Within DFT-PBEsol, Ba$_2$AgAuSb$_2$ [P-6m2, No. 187] is found to have a ΔH$_f$ of -0.86 eV per atom.

HfZrGeN [P-6m2, No. 187] was studied in DFT-PBEsol, where its ΔH$_f$ equals -1.28 eV per atom.

Within DFT-PBEsol, MoRh$_6$Sn [P4/mmm, No. 123] is found to have a ΔH$_f$ of -0.30 eV per atom.

Within AM05, Fr2BaSrF6 [Fm-3m] (remark: doubtful: it includes the strain energy of another functional's geometry) is found to have a ΔH$_f$ of -3.30 eV per atom.

InCoCu$_2$Sn$_8$ [I4/mmm, No. 139] was studied in MACE-MPA-0 (machine-learned potential), where its ΔH$_f$ equals 0.06 eV per atom.

TiNbWAl [I4/mmm, No. 139] was studied in optB88-vdW (remark: doubtful: it includes the strain energy of another functional's geometry), where its ΔH$_f$ equals -0.23 eV per atom.

Within AM05, Sr$_2$AuAl$_7$ [P-4m2, No. 115] (remark: doubtful: it includes the strain energy of another functional's geometry) is found to have a ΔH$_f$ of -0.29 eV per atom.

Within hybrid DFT (HSE06), Cs$_3$KPb$_4$O$_6$ [R3, No. 146] is found to have a ΔH$_f$ of -1.20 eV per atom.

ordered Ge$_{0.75}$Sn$_{0.25}$ [R3m, No. 160] was studied in hybrid DFT (HSE06) (remark: doubtful: it includes the strain energy of another functional's geometry), where its ΔH$_f$ equals 0.06 eV per atom.

Ca₂AuN [R3̄m, rhombohedral] was studied in PET-MAD-S 1.6 (machine-learned potential), where its ΔH$_f$ equals -0.89 eV per atom.

Within DFT (r2SCAN), AgCuIn2Te4 [I-4] is found to have a ΔH$_f$ of -0.37 eV per atom.

Within DFT (LDA), MoTi4C5 [I4/m] (remark: doubtful: it includes the strain energy of another functional's geometry) is found to have a ΔH$_f$ of -0.79 eV per atom.

Within hybrid DFT (HSE06), Zr4CO3 [P2/m] is found to have a ΔH$_f$ of -2.18 eV per atom.

MoPd$_4$ [R-3m, No. 166] was studied in RPA@r2SCAN, where its ΔH$_f$ equals -0.02 eV per atom.

Within RPA@PBEsol, TaTiSiC3 [P3m1] (remark: doubtful: it includes the strain energy of another functional's geometry) is found to have a ΔH$_f$ of -0.04 eV per atom.

ZrHfSe$_2$Te$_2$ [P2/m, No. 10] was studied in rev-vdW-DF2, where its ΔH$_f$ equals -1.19 eV per atom.